Calculated properties

KBi2 (Fd-3m)
functional: PBE
remark: doubtful
DOS within ~0.2 eV of EF: 0.625 states/eV per atom

W3Ru (P2/m, monoclinic)
functional: PBE
volume per atom: 15.6 Å³ per atom

SnSTe (P3m1, trigonal)
functional: r²SCAN+rVV10
DOS within ~0.2 eV of EF: 0.280 states/eV per atom

ordered Cs0.5K0.5F (P4/mmm, tetragonal)
functional: HSE06@PBE
calculated energy band gap: 7.06 eV

Hf4ZrNbN6 (P3m1, trigonal), +3% biaxial strain in the (0001) plane, other dimensions held
functional: PBE
DOS within ~0.4 eV of EF: 0.349 states/eV per atom
energy relative to the unstrained structure: 36.41 meV/atom
direction-averaged in-plane stress σip (positive for tension): 15.83 GPa

Na2FeO3 (Cmc2_1, orthorhombic), -0.5% biaxial strain in the (001) plane
functional: PBEsol
lattice parameter a: 10.17 Å
lattice constant b: 6.451 Å
c-axis length: 5.092 Å
volumetric mass density: 2.978 g/cc
mean nearest-neighbour distance: 1.924 Å
distance from sodium to the closest atom in its first coordination shell: 2.286 Å

Ag3Cu3Sn2 (Pmm2, orthorhombic)
functional: AM05
DOS within ~0.2 eV of EF: 0.267 states/eV per atom

AlB3N3P (Imm2, orthorhombic), at 1.5 GPa
functional: rev-vdW-DF2
distance from nitrogen to the furthest atom in its first coordination sphere: 1.451 Å
dilatation ΔV/V: -3.319 %